Calculated properties

* Mg₂PdZn₃ in R3̄m: DFT (r2SCAN) theoretical band-gap energy 0.0 eV
* Sn₆SiO₈ in P6₃mc: GW (G0W0@r2SCAN) theoretical band-gap energy 3.2 eV
* In₂SnS₄ in Pnma: hybrid DFT (HSE06) theoretical band-gap energy 1.3 eV
* Cs₂TeF₆ in P3̄m1: hybrid DFT (HSE06) theoretical band-gap energy 5.1 eV
* Li2La2Ti3O10 in I4/mmm: hybrid DFT (HSE06) theoretical band-gap energy 3.6 eV [measured: band gap 3.64 eV (powder)]
* YIrGe2 in Immm: DFT (r2SCAN) theoretical band-gap energy 0.0 eV
* CuInSe₂ (copper indium selenide) in P4̄m2: hybrid DFT (HSE06) theoretical band-gap energy 0.7 eV [measured: CuInSe2 (chalcopyrite, I-42d): band gap 1.05 eV (direct)]
* Li₂Ag₃PuO₆ in C2/m: r2SCAN+U theoretical band-gap energy 1.1 eV